Calculated properties

Cs2CaHgF6 (Fm-3m); DFT-PBE; formation energy -2.73 eV per atom
Re2RuPtSi2 (Pmn21), neutral missing Si atom (VSi) (next to 3 Pt, 5 Re and 1 Ru), 24-atom host supercell; DFT-PBEsol; mean outward shift of the defect site's first shell of neighbours -0.123 Å; largest shift of a host atom 0.517 Å
TlBiSeTe (R3m), (11-20) face, 6.5 Å thick layer; DFT-PBE; electron affinity 3.96 eV
ordered Cd0.625Hg0.25Zn0.125Se (Cm); optB88-vdW (remark: doubtful: it includes the strain energy of another functional's geometry); formation energy -0.52 eV per atom